A surface O atom (bonded to 2 H and Ti; donating an H bond to Br, donating an H bond to O; 0.1 Å above the adsorbate-free surface's top heavy atom) beside reacted HBr (split into Br (with no bond to the surface) and H (on O)) on hydroxylated anatase TiO2(001), with 4.7 terminal OH per nm² (coverage 0.78 per nm²) was studied in PBEsol ΔSCF on r2SCAN+rVV10 geometries (remark: its lab check passed, but had no case like this; the real surface's full reconstruction is left out; other products may be lower), where its O 1s core ionization energy (relative to the vacuum level of the surface with no adsorbate, calibrated using one experimental peak) equals 537.41 eV and its O 1s core-level shift with respect to the substrate line equals 1.73 eV.